DFT results

With scalar-relativistic LDA, we obtain for a neutral Be atom interacting with a neutral Rh atom in vacuum (pair energy minus the sum of the isolated-atom energies, lowest state found) (remark: not checked against measurements) a potential energy of interaction with the atoms 1.5 Å apart of -1.842 eV and a potential energy of interaction with the atoms 1.6 Å apart of -2.892 eV.

Calculations on a neutral Al atom interacting with a neutral Re atom in vacuum (head-on impact, CM-frame energies, lowest electronic state obtained) with scalar-relativistic Hartree-Fock (remark: not checked against measurements) yield an apsis of the collision at 300 eV of 0.789 Å, an apsis of the collision at 1000 eV of 0.555 Å and an apsis of the collision at 3000 eV of 0.3861 Å.

Calculations on Ruddlesden-Popper Sr2TiO4 with 1 Sr replaced by Ca per 4 formula units (stress-free, space group Cm, the ideal Ruddlesden-Popper cell's axes a ≤ b) with PBEsol on r²SCAN+rVV10 geometries (remark: this method missed its lab check) yield an ion-clamped dielectric constant in the a direction of 5.14, an electronic dielectric constant ε∞ along b of 5.13 and a high-frequency dielectric constant along c of 4.83.

With RPBE//rev-vdW-DF2, we obtain for CH3C(CH3)O adsorbed on Al-terminated Al3Ti(110) (remark: the same calculation in rev-vdW-DF2 missed its lab check) a chemisorption or physisorption energy (negative if bound) of -0.09 eV and an E_f [CH4(g)/H2O(g)/H2(g) reference] of 3.09 eV.